Simulation summary

compound; case; theory; remark; result
amorphous HfO2 with 6.7 OH per nm²; "H2O adsorbed on a full inhibitor layer of trichloro(propyl)silane (bound by Si(nPr)Cl3 + H* → SiC3H7Cl2* + HCl; 2.5 per nm²), 1.19 nm² cell"; optB88-vdW//r2SCAN+rVV10; "r2SCAN+rVV10 missed its lab check on layers' densities and losses; one patch of a glass that a learned potential made"; molecular adsorption energy (negative if bound) -0.71 eV
a-Ga-Zn-O (cation ratio Ga:Zn = 1:5); "Ga atom (neighbours O at 1.82, 1.85, 1.90 and 1.92 Å; nearest metal Zn at 2.82 Å; 4.59 Å from the defect) at an O vacancy holding one H (charge 0; as H on metal; the missing O was bonded to 4 Zn; nearest metals Zn at 1.9 Å, Zn at 1.9 Å, Zn at 1.9 Å, Zn at 2.7 Å and Zn at 2.9 Å)"; r²SCAN; "a learned potential made the glass; it may ionize in a larger cell; this form is never the stable one in HSE06"; "net s spin on the atom (in its PAW sphere) 0.003 electrons; net p spin on the atom (in its PAW sphere) 0.002 electrons; net d spin on the atom (in its PAW sphere) 0.001 electrons"
gadolinium-doped ZrO2 in the polar Pca2_1 phase, Gd on 6.25% of cation sites with compensating V_O on 1.56% of O sites; (111) film, in-plane biaxial strain 0%, a single quasi-random Zr30Gd2O63 configuration, best (lowest) unconstrained path found for reversing P in 32 f.u.; DFT-LDA; not checked against measurements; switching barrier 14.4 meV per formula unit
free-standing (001) slab of tetragonal (P42/nmc) Hf0.5Zr0.5O2 with 7 cation layers; indices based on a 3.6 × 3.6 × 5.2 Å unit cell, layered Hf/Zr ordering, bare surfaces; r2SCAN+rVV10; this method missed its lab check; "change from the bulk in the spacing between cation layers 1 and 2 (counted from the surface, mean of both faces) 1.8 %; change from the bulk in the spacing between cation layers 2 and 3 (counted from the surface, mean of both faces) 0.8 %; change from the bulk in the spacing between cation layers 3 and 4 (counted from the surface, mean of both faces) 0.3 %"
(01-12) InF3 surface; reaction InI2* + F* + HI(g) → InI3* + HF(g) at a top In atom (originally bonded to 6 F), 1.17 nm² surface cell; r2SCAN+rVV10; "not checked against measurements; a state may be metastable"; reaction energy of the ligand's uptake 0.05 eV
carbon-depositing step CCCC* → CCC* + C* on mixed cobalt/silicon-terminated CoSi(100); -; RPBE//rev-vdW-DF2; the surface itself rearranges; activation barrier from the adsorbed reactant 1.29 eV
Si(100)-(2×1), with one Cl on each dimer atom, after replacing 3.4 Cl per nm² by F; 1.18 nm² cell; r2SCAN+rVV10; -; number of broken back bonds in the cell 0.0
Cu (111), bare; "reaction [CHO2]* + Hf(NMe2)4 → NMe2* + [CHO2]Hf(NMe2)3* (Hf(NMe2)4 = tetrakis(dimethylamido)hafnium) at a full inhibitor layer of HCOOH (bound by HCOOH → CHO2* + ½ H2; 6.7 per nm²), 1.48 nm² supercell"; r2SCAN+rVV10; "not checked against measurements; other bonds change too"; reaction energy (from the separated reactants to the adsorbed products) -1.24 eV
gaseous [Ba(OH)2]2; -; PBE0-D3(BJ); -; "shortest Ba-O distance (centre to ligand) 2.296 Å; longest Ba-O distance (centre to ligand) 2.690 Å; intrinsic atomic orbital charge on the central Ba 1.91 e; Bader charge on the central Ba 1.65 e; distance between the two central atoms 3.494 Å"
a-In-Zn-O (cation ratio In:Zn = 1:3); "O atom (bonded to 1 In and 3 Zn; 3.09 Å from the defect) at interstitial H (charge -1; as H on metal; nearest metals Zn at 1.6 Å, Zn at 1.9 Å, In at 2.9 Å, Zn at 3.0 Å and Zn at 3.0 Å)"; HSE06 on r2SCAN geometries; "such values missed their lab check; a learned potential made the glass; usually not the lowest form at this charge"; quadrupole coupling C_Q of ¹⁷O 3.50 MHz
Ru (0001), bare; "reaction Ru(C6H6)(chd) → C12H13Ru* + H* (by C-H scission; Ru(C6H6)(chd) = (benzene)(1,3-cyclohexadiene)ruthenium) at a full inhibitor layer of acetic acid (bound by AcOH → C2H3O2* + ½ H2; 7.6 per nm²), less one molecule per cell,, 1.57 nm² supercell, gas pressure 10 Pa"; transition-state theory on r2SCAN+rVV10; "not checked against measurements; assumes that the H is carried off; with estimated vibrations"; "log10 of the net rate per site in s⁻¹, ignoring competing reactions (150 °C) -20.0; log10 of the net rate per site in s⁻¹, ignoring competing reactions (250 °C) -16.4; log10 of the net rate per site in s⁻¹, ignoring competing reactions (350 °C) -14.0"
amorphous oxide with a metal composition of In:Ga:Zn = 5:1:6; "O atom (neighbours In at 2.07 Å (which has 5 O), In at 2.07 Å (5 O), In at 2.12 Å (5 O); 2.74 Å from the defect) at an O vacancy (charge +2; the missing O was bonded to 1 In, 1 Ga and 1 Zn; nearest metals Zn at 2.4 Å, Ga at 2.7 Å, In at 2.8 Å, Zn at 3.2 Å and Zn at 3.3 Å)"; r2SCAN with half a core hole; "such values missed their lab check; a learned potential made the glass"; "shift of the onset of the O K-edge absorption (relative to the same atom without the defect) -0.12 eV; shift of the centroid of the O K-edge absorption (relative to the same atom without the defect) 0.20 eV"